DFT results

ThReB4 [Cmmm]; r2SCAN with spin–orbit coupling (remark: The undoped crystal's own electrons and holes change the coefficient by 10 μV/K or more up to 10²¹ per cm³ at 300 K, up to 10²¹ at 600 K and up to 10²¹ at 900 K, and the second set's often at heavier doping and lower temperature too. Those values, of which some even have their sign reversed, hang on the overlap, and on giving electrons and holes the same relaxation time. r2SCAN can close a real gap. HSE06 gives these bands no gap); intrinsic S at 300 K: -7 uV/K; intrinsic S at 600 K: -10 uV/K; intrinsic S at 900 K: -13 uV/K
Bi₂O₂Se (bismuth oxyselenide) [I4/mmm]; r2SCAN with spin–orbit coupling (remark: The undoped crystal's own electrons and holes change the coefficient by 10 μV/K or more up to 10¹⁸ per cm³ at 600 K and up to 10¹⁹ at 900 K, and the second set's often at heavier doping and lower temperature too. Those values, of which some even have their sign reversed, hang on the gap, and on giving electrons and holes the same relaxation time. r2SCAN usually makes a gap too narrow. HSE06 gives these bands a gap of 0.82 eV); Seebeck tensor component S_aa at 600 K without doping: -210 uV/K; Seebeck tensor component S_aa at 900 K without doping: -151 uV/K; intrinsic Seebeck coefficient along the c axis at 600 K: -472 uV/K; intrinsic Seebeck coefficient along the c axis at 900 K: -316 uV/K
ZrSnTe₄ [Cmc2₁]; r2SCAN+rVV10 and r2SCAN (remark: signs depend on the cell's orientation); piezoelectric matrix element e15 (stress-charge form): 0.02 C/m²; piezoelectric matrix element e24 (stress-charge form): 0.21 C/m²; piezoelectric matrix element e31 (stress-charge form): 0.03 C/m²; piezoelectric matrix element e32 (stress-charge form): 0.11 C/m²; piezoelectric matrix element e33 (stress-charge form): 0.18 C/m²
Tl₆TeO₁₂ [R3̄]; r2SCAN meta-GGA; average vibrational frequency of the thallium atoms: 107 cm-1; average vibrational frequency of the tellurium atoms: 240 cm-1; average vibrational frequency of the oxygen atoms: 393 cm-1
Sr₂ZnN₂ [I4/mmm]; r2SCAN meta-GGA; pressure derivative of the highest mode frequency: 6.0 cm-1/GPa; Gruneisen parameter of the highest phonon mode: 0.65; lowest mode gamma of vibrations at 50 cm-1 or higher: -0.1; bulk modulus: 72 GPa
CaCuO2 [P4/mmm], at 300 K; r2SCAN meta-GGA; lattice thermal conductivity along the a axis within a single 100 nm grain: 9.1 W m⁻¹ K⁻¹; lattice thermal conductivity along the b axis within a single 100 nm grain: 9.1 W m⁻¹ K⁻¹; c-axis κ_ph within one 100 nm crystallite: 7.0 W m⁻¹ K⁻¹
ScPS₄ (scandium thiophosphate) [P1̄], electrons in the conduction band; r2SCAN with spin–orbit coupling; Seebeck coefficient S at T = 300 K and doping concentration 1e+18 cm⁻³: -585 uV/K; Seebeck coefficient S at T = 300 K and doping concentration 1e+19 cm⁻³: -387 uV/K; Seebeck coefficient S at T = 300 K and doping concentration 1e+20 cm⁻³: -197 uV/K; Seebeck coefficient S at T = 300 K and doping concentration 1e+21 cm⁻³: -47 uV/K
LaZn₃P₃ [P6₃/mmc]; r2SCAN meta-GGA; average volume per atom: 20.5 Å³ per atom